Simulation summary

With rev-vdW-DF2, we obtain for the reaction TaBr5* + AlI2* → TaBr4* + AlBrI2* on Al-terminated Al3Ta(110) (remark: close to its periodic image, so may depend on the cell's size) a Ta-Br distance in the transition state (breaking bond) of 3.12 Å, a Br-Al distance in the transition state (forming bond) of 3.06 Å, a magnitude of the transition state's imaginary frequency (rigid slab) of 60 cm-1, a net Bader charge on the adsorbate in the transition state of -2.69 e and a zero-point correction to the forward barrier of -0.01 eV.
Calculations on the TaBr(a) → Ta(a) + Br(a) dissociation step on the Si-terminated TaSi2(10-12) facet with rev-vdW-DF2 yield a Ta-Br distance in the transition state (breaking bond) of 3.52 Å, a magnitude of the transition state's imaginary frequency (rigid slab) of 80 cm-1, a net Bader charge on the adsorbate in the transition state of 0.14 e and a zero-point correction to the forward barrier of -0.01 eV.
With rev-vdW-DF2, we obtain for the reaction TaNBr4* → TaNBr3* + Br* on N-terminated ε-TaN(10-11) a Ta-Br distance in the transition state (breaking bond) of 3.39 Å, a magnitude of the transition state's imaginary frequency (rigid slab) of 43 cm-1, a net Bader charge on the adsorbate in the transition state of -1.66 e and a zero-point correction to the forward barrier of -0.01 eV.